Simulation summary

AlN, Zr-on-Al substitution adjacent to a Ge-on-Al substitution, charge +1, spin 1/2, about Cs symmetry, nucleus: N with 1 Ge at 1.85 Å, 2 Al at 1.91 Å and 1 Zr at 2.24 Å, 2.24 Å from the atom with the most spin | HSE06 (remark: this charge is never the stable one; rough, as it's sensitive to the k-mesh) | principal ¹⁴N hyperfine value (smallest in size) -0.31 MHz | principal ¹⁴N hyperfine value (middle in size) -0.72 MHz | principal ¹⁴N hyperfine value (largest in size) 1.60 MHz | core-polarization part of the isotropic ¹⁴N hyperfine coupling 0.56 MHz